An O atom (bonded to 1 In, 1 Ga and 2 Zn at 1.98 to 2.28 Å) in a-InGaZnO4 (undefected host, quenched structure no. 2) was studied in LAK on r²SCAN geometries (remark: such values missed their lab check; a learned potential made the glass), where its quadrupole coupling C_Q of ¹⁷O equals -2.61 MHz.